Simulation summary

DFT-r2SCAN predicts that a Ga atom (bonded to 4 O; 3.96 Å from the defect) at interstitial H (charge -1; as H on metal; nearest metals In at 1.7 Å, Zn at 3.0 Å, Ga at 3.2 Å, Zn at 3.4 Å and Zn at 3.5 Å) in non-crystalline InGaZnO4 formed by cooling at 270 kelvin per picosecond (remark: such values missed their lab check; a learned potential made the glass; usually not the lowest form at this charge) has a ⁷¹Ga NMR quadrupolar coupling parameter C_Q of 13.7 MHz and a η (EFG) of 0.54.